Crystal	Symmetry	System	Method	Theoretical band gap [eV]
ordered Hf0.5Ti0.5Mo	P2/m	pressurized to 4.5 GPa	DFT-r2SCAN	0.00
LuYO3	Pm-3m	-	TPSS	1.04